Computed values

compound & case & theory & remark & closest Hf···W contact, Hf of the molecule to W of the surface [Å] & precursor Hf height relative to the top of the undisturbed layer (highest heavy atom) [Å] & total Bader charge of the adsorbed molecule [e] \\
\hline
bare W(110) & tetrakis(dimethylamido)hafnium adsorbed on a full inhibitor layer of chlorotrimethylsilane (bound by SiMe3Cl → SiC3H9* + Cl*; 2.0 per nm²), less one molecule per cell,, 1.48 nm² cell & r²SCAN+rVV10 & the inhibitors move aside, over an unknown barrier & 2.97 & -0.7 & -0.31 \\